DFT results

Formula	Symmetry	Case	lab value	Functional	Remark	Result
AgBrGa2S3	Cm	-	-	DFT-LDA	-	CBM effective mass 0.21 m0
Zr4Ag3Pt5Sn4	P-43m	-	-	MS2	doubtful: it includes the strain energy of another functional's geometry	heat of formation -0.6 eV atom⁻¹
Br6GaW	F-43m	-	-	r²SCAN	-	heat of formation -0.6 eV atom⁻¹
AlHgInS2Te2	C2	-	-	GGA-PBEsol	-	hole effective mass (harmonic mean over directions) 0.239 m0
chalcopyrite cadmium germanium arsenide	I-42d	at 0.5 GPa	CdGeAs2 (I-42d) at ambient pressure: band gap = 0.53 eV (0 K)	PBEsol+D3	-	calculated VBM–CBM gap 0.0 eV
C4H6N2Te2Si	Pmmn	at 1 GPa	-	evGW@r2SCAN	-	calculated Eg^dir 5.538 eV
Mg4O16Te3W	C2	-3% isotropic strain within the (001) plane	-	GGA-PBEsol	-	hole effective mass (harmonic mean over directions) 4.736 m0; strain energy Es 18.14 meV atom⁻¹; mean in-plane normal stress in the tension-positive convention -8.907 GPa
C3H5I5NNb	Pna2_1	-	-	PET-MAD-S 1.6+D3(BJ) (machine-learned potential)	-	heat of formation -0.4 eV atom⁻¹
double perovskite strontium aluminum tantalate	Fm-3m	+1.5% isotropic strain within the (110) plane	-	r²SCAN	doubtful	hole effective mass (harmonic mean over directions) 1.175 m0
Bi2O2S (bismuth oxysulfide)	Pnnm	at 1.5 GPa	-	GGA-PBEsol	-	calculated VBM–CBM gap 0.8 eV
La3O	P6_322	-	-	r²SCAN	-	volume per atom 28 Å^3/atom
BeIn2N4Si	I-42m	-	-	r²SCAN	-	hole effective mass (harmonic mean over directions) 0.442 m0; G_VRH 88.69 GPa; VRH-averaged elastic modulus E 227.4 GPa; elastic modulus C11 247.1 GPa; elastic modulus C12 124.9 GPa